Calculated properties

Crystal & Symmetry & Case & Method & Remark & Result \\
\hline
low quartz (SiO$_2$) & - & Hf atom occupying a Si lattice site paired with an O-site vacancy, charge -1, spin 1/2, about C1 symmetry, nucleus: O with 2 Si at 1.59 to 1.68 Å, 3.82 Å from the atom with the most spin & PBEsol on HSE06 geometries & a lower, rearranged state exists & ¹⁷O A$_{iso}$ -25.3 MHz; anisotropic ¹⁷O hyperfine coupling constant b (A∥ = a + 2b) -2.34 MHz; quadrupolar coupling constant χ of oxygen-17 -4.63 MHz; local spin population from Voronoi analysis 0.024 electrons \\
AlHMe2 adsorbed on amorphous HfO2 with 6.7 OH per nm² & - & associative (non-dissociative) adsorption at 0.84 nm⁻² & ωB97M-V//r2SCAN+rVV10 & not checked against measurements; one small patch, and a learned potential made the glass; counts from the monomer, though the vapour can be largely dimers & binding energy to the surface (negative if bound) -2.13 eV \\
F-terminated Si(111) (one F per surface Si atom) & - & band of the Si-F stretch of F bonded to Si (one mode per cell), 1.2 nm² surface cell & r2SCAN+rVV10 & not checked against measurements; this method's intensities are noisy on Si and Ge, and weak ones by twofold or more; an idealized termination & IR band intensity per simulation cell (electric field along the surface normal) 240 km/mol \\
amorphous InGaZnO4 (cooled at 3 K/ps) & - & Ga atom (bonded to 4 O; 2.88 Å from the defect) at an O vacancy (charge +2; the missing O was bonded to 2 In, 1 Ga and 1 Zn; nearest metals In at 2.4 Å, In at 2.5 Å, Zn at 2.5 Å, Ga at 2.9 Å and Ga at 3.4 Å) & r2SCAN meta-GGA & not checked against measurements; a learned potential made the glass; without the cell's charged background, about 0.2 eV higher per unit of positive charge; with the core hole its sign may differ & Ga 1s binding energy shift without final-state effects, relative to the Ga average in the defect-free film 0.38 eV; initial-state contribution to the Ga 1s binding energy shift, referenced to the same atom with no defect present -0.02 eV \\
Cu self-diffusion along the Σ17 (410)[001] symmetric tilt grain boundary in fcc Cu & - & - & RPBE & the same calculation in r2SCAN missed its lab check & diffusion activation energy along [001], including any defect formation 0.37 eV; diffusion activation energy along [1$\bar{4}$0], including any defect formation 0.93 eV \\
O$_2$ adsorbed on bare bixbyite-structured In$_2$O$_3$(111) & - & associative (non-dissociative) adsorption at 0.56 nm⁻² & HSE06-D3//r2SCAN+rVV10 & not checked against measurements & binding energy to the surface (negative if bound) -0.16 eV \\
first intermediate in the aqueous cleavage of the Si-O bond of Si(OSiH3)2(OCH3)-OSiH3 (a cluster model of SiO2) by HF with H3O⁺ & - & 3 further explicit waters, etchant at 1 mol/L, its parts already together, associative path; at this point: adduct & ωB97M-V/SMD//B3LYP-D4 & - & Wiberg bond index of the Si–O bond to the leaving group 0.68; IAO atomic charge at the Si centre 1.91 e; intrinsic atomic orbital (IAO) charge of the departing oxygen -1.00 e; Wiberg bond index of the newly formed Si–F bond 0.49 \\
4H-SiC & - & Na atom occupying a C lattice site, lattice site of multiplicity 2 and Wyckoff letter b, bonded to 4 Si, bond lengths averaging 1.88 Å & r2SCAN meta-GGA & this charge state isn't settled & net atomic charge of Na from Bader analysis, defect charge state +3 0.74 e; net atomic charge of Na from Bader analysis, defect charge state +2 0.75 e; net atomic charge of Na from Bader analysis, defect charge state +1 0.76 e; net atomic charge of Na from Bader analysis, defect charge state -1 0.76 e \\
Σ3 (112)[1$\bar{1}$0] symmetric tilt grain boundary of CsCl-structured NiAl with substitutional Ag on Al sites & - & areal solute density 1.24 atoms/nm² & LAK + Landauer transport & the same calculation in r2SCAN missed its lab check on pure metals' clean boundaries; may not be converged & solute-induced increase in specific grain boundary resistance 0.027 fΩ m²; specific resistance 0.333 fΩ m²; electron reflection coefficient R (mean) 25.8 %; Landauer conductance per unit cross-sectional area 0.7757 ×10¹⁵ S/m² \\
reaction Ru(cymene)(chd)* + O* → Ru(cyclo[C(CH(CH2)(CH3))CHCHC(CH3)CHCH])(chd)* + OH* on Ru(10-15) precovered with 5.9 O per nm² & - & 1.69 nm² cell, chd: 1,3-cyclohexadiene, cymene: p-cymene & harmonic transition-state theory on RPBE//rev-vdW-DF2 & the layer rearranges into a higher form than its reference, and a lower one may exist; an adsorbed state may be short-lived; it may split as it lands; the search may have missed a lower arrangement of the layer; may be too fast, as any rise to the separated fragments isn't counted & log10 of the forward rate constant in site⁻¹ s⁻¹ at 200 °C and unit coverages -4.7; log10 of the forward rate constant in site⁻¹ s⁻¹ at 300 °C and unit coverages -1.8; log10 of the forward rate constant in site⁻¹ s⁻¹ at 400 °C and unit coverages 0.3 \\
Mo & Im-3m & Ar trapped at a vacancy, Ar next to 14 Mo & r2SCAN meta-GGA & - & q$_{Bader}$(Ar) -0.31 e; Bader atomic volume of argon 14.3 Å³ \\
(0001) face of β-Si$_3$N$_4$ bearing 6.0 NH$_2$ and 6.0 NH per 100 Å² & - & reaction N-SiH(NMe2)2* + NH2 → N-Si(NMe2)2* + NH3 (hydrogen abstraction by a radical; following N-H* + SiH(NMe2)3 → N-SiH(NMe2)2* + HNMe2; the grafted Si is bonded to one NH of the surface), cell area 1.50 nm² & r2SCAN+rVV10 & - & highest occupied orbital energy E$_{HOMO}$ of the unreacted slab (vacuum level at zero) -4.39 eV; lowest unoccupied energy level of the starting slab with respect to vacuum -0.66 eV; post-reaction HOMO level of the slab relative to E$_{vac}$ (any gaseous by-product removed) -3.88 eV; vacuum-referenced LUMO level of the slab after the step and desorption of any gaseous product -1.79 eV \\
Al-terminated Al$_3$Ta(110) with one Al atom in the surface plane replaced by Mg & - & - & BEEF-vdW on rescaled rev-vdW-DF2 geometries & the same calculation in rev-vdW-DF2 missed its lab check on pure metals & substitutional formation energy E$_{form}$ (Mg supplied by solid magnesium, Al removed to solid aluminum) 0.29 eV; energy change on moving the impurity to this site from an equivalent site 5.3 Å below the surface -0.71 eV \\
Ga$_2$O$_3$ in the amorphous phase & - & Ga atom (bonded to 4 O; to 5 O without the defect; 2.48 Å from the defect) at an O vacancy (charge 0; the missing O was bonded to 3 Ga; nearest metals Ga at 1.5 Å, Ga at 1.6 Å, Ga at 2.5 Å, Ga at 3.3 Å and Ga at 3.3 Å) & LAK on r2SCAN geometries & such values missed their lab check; a learned potential made the glass; the sign means little, as η is near 1 & gallium-71 quadrupolar coupling C_Q -17.9 MHz \\
gaseous SiH2IN(CH3)2 & - & - & ωB97X-D3(BJ) & - & permanent dipole moment 2.30 D \\
amorphous WO$_3$ slab with a surface OH density of 4.1 per nm², modeling the native oxide on tungsten & - & MoCl5 adsorbed, surface cell area 1.46 nm² & transition-state theory on optB88-vdW//r2SCAN+rVV10 & not checked against measurements; one patch of a glass that a learned potential made & Arrhenius activation energy for molecular desorption (250 °C) 1.34 eV; log10(k$_{des}$/s⁻¹) for molecular desorption at 150 °C 2.2; log10(k$_{des}$/s⁻¹) for molecular desorption at 250 °C 5.3; log10(k$_{des}$/s⁻¹) for molecular desorption at 350 °C 7.3; log10(k$_{des}$/s⁻¹) for molecular desorption at 450 °C 8.8 \\